[r2SCAN molecular dynamics] bare Si(100), with buckled dimers (p(2×2)), one impact of a neutral 50 eV Ar atom, incident at 75° from the normal, on a line that passes 0.90 Å from Si at the top and 1.96 Å from Si 0.7 Å below the top, slab at 0 K (remark: not checked against measurements; one trajectory, not a mean): number of the slab's bonds left broken (between the atoms that remain, after relaxing) = 0.00